Calculated properties

trigonal Pt2S2Se4V [#164], (10-10)-layered antiferromagnetic order
functional: rev-vdW-DF2
density of states within about 0.4 eV of the Fermi energy: 0.499 states/eV per atom
highest spin moment of any atom: 1.352 μ_B
ΔE with respect to the FM-initialized state: 81.00 meV per V atom

monoclinic Pb3S2Sn3Te4 [#6], -1% axial strain in the [100] direction
functional: PET-OMat-S (machine-learned potential)
average volume per atom: 31.8 Å³/atom

rhombohedral HfPtSe6Sn [#146]
functional: TM
CBM effective mass: 1.13 m₀

orthorhombic GaGe2Ni8 [#71]
functional: PET-OMat-S (machine-learned potential)
Voigt–Reuss–Hill shear modulus: 61.37 GPa
E_Hill: 164.2 GPa
Poisson's ratio (Hill): 0.338
longitudinal sound velocity vl (polycrystalline): 5.379 km/s
shear sound speed (polycrystalline): 2.660 km/s
θD from elastic constants: 389.2 K